Computed values

BaAg₂ (011)/MnAs (101̄0) junction by r²SCAN+rVV10 => work of separation per unit area 1.41 J/m², minimum distance across the interface d_min 2.59 angstrom, contact potential difference V_CPD -2.53 eV
amorphous Mg0.9Hf0.1O1.1 on monolayer WSe2 by dielectric-dependent PBE0 (remark: a learned potential made the glass; this method failed its lab check) => calculated gate dielectric bandgap 5.853 eV
CuAl2 on GaAs(110) by r2SCAN meta-GGA => areal energy density of the interface 0.91 J/m²
CoSi (111)/BaAu₂O₄ (100) junction by r²SCAN+rVV10 => minimum distance across the interface d_min 1.62 angstrom, interface dipole (ID) -0.80 eV
NiAl (110) bonded to ε-TaN-type TaN (101̄1) by r²SCAN+rVV10 => interface separation energy 2.76 J/m², work of adhesion (capped at twice the metal surface energy) 2.76 J/m², Young–Dupré contact angle 68 degrees, interfacial distance 1.55 angstrom
In0.5Al0.5P/Al0.9375Ga0.0625As on GaAs(001) by HSE06+SOC => ΔE_c (second layer relative to the first layer) 0.025 eV, ΔE_v (first layer relative to the second layer) -0.257 eV, calculated energy gap of the first layer 2.199 eV, calculated energy gap of the second layer 1.968 eV
Cr₂AlC (101̄0)/SrBi₂Ta₂O₉ (110) junction by r²SCAN+rVV10 (remark: this method failed a lab check: work of separation) => work of separation per unit area 1.35 J/m²
1L GaTe in contact with MoSi₂ (110) by r²SCAN+rVV10 => unrelaxed work of separation W_sep 0.787 J/m², interlayer distance 2.786 angstrom, contact work function 4.152 eV, E_vac(with sheet) − E_vac(without sheet) -0.196 eV